With HSE06 on r2SCAN geometries, we obtain for an In atom (bonded to 4 O; to 5 O without the defect; 2.27 Å from the defect) at an O vacancy (charge 0; the missing O was bonded to 3 In; nearest metals In at 1.8 Å, In at 1.9 Å, In at 2.3 Å, Ga at 3.2 Å and Zn at 3.6 Å) in amorphous InGaZnO4 of low density (4.75 g/cm³) (remark: such values missed their lab check, which had only other elements; a learned potential made the glass) an indium-115 quadrupolar coupling C_Q of -359 MHz. Calculations on an In atom (bonded to 5 O at 2.07 to 2.34 Å) in In2O3 with an amorphous structure (melt-quench model no. 1, without defects) with r2SCAN with semicore states (remark: such values missed their lab check, which had only other elements; a learned potential made the glass) yield an indium-115 quadrupolar coupling C_Q of -167 MHz. Calculations on an In atom (bonded to 6 O at 2.07 to 2.41 Å) in amorphous oxide with a metal composition of In:Ga:Zn = 3:1:1 (melt-quench model no. 3, without defects) with LAK on r2SCAN geometries (remark: such values missed their lab check, which had only other elements; a learned potential made the glass; the sign means little, as η is near 1) yield an indium-115 quadrupolar coupling C_Q of -198 MHz. With LAK on r2SCAN geometries, we obtain for an In atom (bonded to 6 O; 2.52 Å from the defect) at an O vacancy holding two H (charge +2; as one H on metal and a hydroxyl; the missing O was bonded to 3 In and 1 Ga; nearest metals In at 2.1 Å, Ga at 2.1 Å, In at 2.4 Å, In at 2.6 Å and In at 3.3 Å) in amorphous oxide of In and Ga in the atomic ratio 2:1 (remark: such values missed their lab check, which had only other elements; a learned potential made the glass) an indium-115 quadrupolar coupling C_Q of 107 MHz.